First-principles data

[r²SCAN+rVV10] Fm-3m VN(100) on P63/mmc PdTe(10-10): work of interfacial separation = 0.79 J m⁻², shortest nearest-neighbour distance across the interface = 2.86 Å, ΔΦ (VN relative to PdTe) = -1.19 eV
[r²SCAN+rVV10] cubic ZnS (110) grown on orthorhombic BaZnOS (010): work of interfacial separation = 0.32 J m⁻², shortest nearest-neighbour distance across the interface = 2.44 Å, interface dipole barrier = 0.73 eV